DFT results

Formula  System  Functional  Remark  ΔE$_{ads}$ for the molecularly adsorbed state (negative = stable) [eV]
bare TiN(100)  RuO4 adsorbed on a full inhibitor layer of hexanethiol (bound by HexSH → C6H13S* + ½ H2; 5.6 per nm²), 1.78 nm² cell  rev-vdW-DF2//r2SCAN+rVV10  not checked against measurements  -0.43
bare (100) face of copper  tetrakis(dimethylamido)hafnium adsorbed on a full inhibitor layer of aniline (bound by aniline → C6H6N* + ½ H2; 3.9 per nm²), 1.01 nm² of surface per supercell  r2SCAN+rVV10  not checked against measurements  -0.80
amorphous SiO$_{2}$ dried to 1.4 free OH per nm², with strained Si atoms exposed  (1-ethyl-1,4-cyclohexadiene)(ethylbenzene)ruthenium adsorbed, 1.45 nm² of surface per supercell  r2SCAN+rVV10  not checked against measurements; a lower, reacted state exists; one patch of a glass that a learned potential made; the slab has a lower form  -1.00
bare (110) face of tungsten  MoCl5 adsorbed on a full inhibitor layer of butylsilane (bound by SiH3(nBu) → SiC4H11* + ½ H2; 4.7 per nm²), less one molecule per cell,, 1.48 nm² of surface per supercell  r2SCAN+rVV10  not checked against measurements; the adsorbed precursor is ionized, so this holds only at about one per cell; the reference layer relaxed to a lower form  -1.99
bare Ru(0001)  tris(tert-butoxy)(hydroxy)silane adsorbed on a full inhibitor layer of aniline (bound by aniline → C6H6N* + ½ H2; 1.9 per nm²), 1.57 nm² cell  r2SCAN+rVV10  not checked against measurements  -1.57
(0001) surface of wurtzite CoO bearing 5.7 bridging OH groups per square nanometre, representing cobalt native oxide  H2 adsorbed on a full inhibitor layer of ethanol (bound by EtOH + OH* → C2H5O* + H2O; 5.7 per nm²), 1.40 nm² of surface per supercell  optB88-vdW//r2SCAN+rVV10  r2SCAN+rVV10 missed its lab check on layers' densities and losses; includes a rearrangement of the surface; the reference surface relaxed to a lower form; this method nearly closes the oxide's gap  -0.07
amorphous-like RuO$_{2}$ layer on Ru(0001) with 3.8 surface OH per nm² (modelling Ru's native oxide)  dicarbonyl(cyclopentadienyl)(ethyl)ruthenium adsorbed, 1.57 nm² of surface per supercell  optB88-vdW//r2SCAN+rVV10  not checked against measurements; its electronic state is in doubt; one patch of a glass that a learned potential made  -1.09
Si$_{0.5}$Ge$_{0.5}$(100)-(2×1) with the dangling bond of each dimer atom saturated by one H  MoOCl4 adsorbed, 1.22 nm² of surface per supercell  optB88-vdW//r2SCAN+rVV10  not checked against measurements; an electron probably moves on adsorption; one random arrangement of the alloy  -1.04
a-HfO$_{2}$ with an OH site density of 6.7 sites/nm²  tetrakis(dimethylamido)hafnium adsorbed on a full inhibitor layer of 1-octanethiol (bound by OctSH + OH* → C8H17S* + H2O; 4.2 per nm²), less one molecule per cell,, 1.19 nm² of surface per supercell  HSE06-D3(BJ)//r2SCAN+rVV10  not checked against measurements; one patch of a glass that a learned potential made  -0.77
Si(100)-(2×1) with two H per dimer, one on each dimer atom  H2O adsorbed on a full inhibitor layer of butylphosphonic acid (bound by BuPO3H2 + H* → PC4H10O3* + H2; 5.1 per nm²), 1.18 nm² of surface per supercell  rev-vdW-DF2//r2SCAN+rVV10  r2SCAN+rVV10 missed its lab check on layers' densities and losses  -0.36
amorphous Al2O3 with 7.2 OH per nm²  bis(acetylacetonato)dioxomolybdenum adsorbed on a full inhibitor layer of bis(dimethylamino)dimethylsilane (bound by SiMe2(NMe2)2 + H* → SiC4H12N* + C2H7N; 1.8 per nm²), less one molecule per cell,, 1.11 nm² cell  HSE06-D3(BJ)//r2SCAN+rVV10  not checked against measurements; crowded by its periodic images; one patch of a glass that a learned potential made; the slab has a lower form  -2.01
bare NiSi(010), in the setting Pnma, whose b is the shortest axis  tricarbonyl(2,3-dimethylbutadiene)ruthenium adsorbed, 1.13 nm² cell  optB88-vdW//r2SCAN+rVV10  not checked against measurements; a lower, reacted state exists; includes a rearrangement of the surface; the slab has a lower form  -1.84